CaZn2Ge2 (No. 129)
functional: PET-OMAD-S (machine-learned potential)
remark: without LO-TO splitting
maximum zone-center phonon frequency (no LO-TO splitting): 260 cm-1

Hg2Zn2S3Se (No. 156)
functional: PET-MAD-S 1.6 (machine-learned potential)
remark: without LO-TO splitting
maximum zone-center phonon frequency (no LO-TO splitting): 315 cm-1

NbMoCN (No. 156)
functional: SevenNet-0 (machine-learned potential)
remark: without LO-TO splitting
maximum zone-center phonon frequency (no LO-TO splitting): 653 cm-1

PdNiGeSi (No. 31)
functional: DFT (PBE)
remark: without LO-TO splitting
maximum zone-center phonon frequency (no LO-TO splitting): 328 cm-1